Computed values

With r2SCAN meta-GGA, we obtain for orthorhombic Cu2WO4 (space group #60) a formation energy of -1.52 eV/atom. Calculations on La8Bi7IO32 (space group P1) with r2SCAN meta-GGA yield a shear modulus of 43 GPa and a Young's modulus of 115 GPa. With r²SCAN+U+rVV10, we obtain for triclinic MgMn2Si4O12 (space group #2) a volume of 11.8 Å³/atom. With r2SCAN meta-GGA, we obtain for rhombohedral HgZr4N3 (space group #166) a density of 8.64 g/cm³, an energy above competing phases of 14 meV/atom, a cohesive energy of 6.23 eV/atom and a states at Fermi level of 0.40 per eV per atom. Calculations on the (01-18) surface of HfV2C2 (space group R-3m) with r2SCAN meta-GGA yield a work function of 3.72 eV. Calculations on orthorhombic Y3Cu5 (space group #62) with r2SCAN meta-GGA yield a volume of 18.7 Å³/atom. Calculations on HgZnSe2 (space group I-42d) with r²SCAN+rVV10 yield a volume of 25.4 Å³/atom. With HSE06 hybrid DFT, we obtain for triclinic Cs2SnTe3 (space group #2) a theoretical band gap of 1.86 eV. With r2SCAN meta-GGA, we obtain for the orthorhombic YReB4 (211) surface (space group #55) a work function of 4.12 eV. With r2SCAN meta-GGA, we obtain for orthorhombic LiTlO (space group #62) a magnetic moment of 0.00 μB/atom. With r2SCAN meta-GGA, we obtain for the orthorhombic titanium monosilicide (111) surface (space group #63) a surface energy of 1.59 J/m2. Calculations on rhombohedral Th2HfTe6 (space group #148) with r²SCAN+D4 yield a density of 6.92 g/cm³ and an energy above competing phases of 64 meV/atom.